First-principles data

inverse spinel MgGa₂O₄ (Imma, orthorhombic) by PBE => computed electronic band gap 2.75 eV
Al3P2As (P3m1), on the lattice of Ga3P2As by HSE06@PBE => computed electronic band gap 1.99 eV
cubic K₃LiO₂ (Pn3̄m, cubic) by PBEsol => computed electronic band gap 1.61 eV
trigonal W₂Mo₂Se₇Te (P3m1, trigonal), +2% biaxial strain in the (0001) plane by LDA => computed electronic band gap 0.47 eV
orthorhombic Al₂SeS (Pmn2₁, orthorhombic), +0.5% uniaxial strain along [001] by HSE06@PBE => computed electronic band gap 2.46 eV
tetragonal MgBr₂ (P4₂/mnm, tetragonal) by HSE06@PBE => computed electronic band gap 4.47 eV; vs observed: MgBr2 (P-3m1): band gap = 8.2 eV
cubic BaZrO₃ (Pm3̄m, cubic), +2.4% biaxial strain in the (110) plane, other dimensions held by TASK => computed electronic band gap 4.12 eV; vs observed: unstrained BaZrO3 (cubic perovskite, Pm-3m): band gap = 5.3 eV
KRbInCuCl6 (F-43m) by BLYP => computed electronic band gap 0.00 eV
rhombohedral GeSb₂S₂Te₂ (R3m, rhombohedral) by vdW-DF-cx => computed electronic band gap 0.40 eV
In3GaS4 (I422), at 0.5 GPa by TASK => computed electronic band gap 0.80 eV
monoclinic TaMo₅ (P2/m, monoclinic), -1.5% uniaxial strain along [010] by LDA => computed electronic band gap 0.00 eV
monoclinic Sn₃GeO₄ (Cm, monoclinic) by rVV10 => computed electronic band gap 1.39 eV
cubic Ta₃VC₄ (Pm3̄m, cubic) by rev-vdW-DF2 => computed electronic band gap 0.00 eV
orthorhombic InSc₂N₃ (Immm, orthorhombic) by mBJ => computed electronic band gap 2.05 eV
monoclinic BiSc₃N₄ (C2/m, monoclinic) by PBE0 => computed electronic band gap 2.10 eV
WMoS3Se (Cm), +1.5% biaxial strain in the (100) plane, other dimensions held by PBE+D3(BJ) => computed electronic band gap 0.71 eV